Calculated properties

compound & theory & base-10 logarithm of the forward reaction rate constant in s⁻¹ at 200 °C & base-10 logarithm of the forward reaction rate constant in s⁻¹ at 300 °C & base-10 logarithm of the forward reaction rate constant in s⁻¹ at 400 °C & log10(k_rev/s⁻¹) at 300 °C, per site at unit coverages & log10 of the reactive sticking coefficient at 300 °C \\
\hline
CH2NH* decomposition to CH2* + NH* on an Al-terminated γ-TiAl(110) slab & harmonic transition-state theory on RPBE//rev-vdW-DF2 & 6.4 & 7.6 & 8.5 & -4.6 & -4.3 \\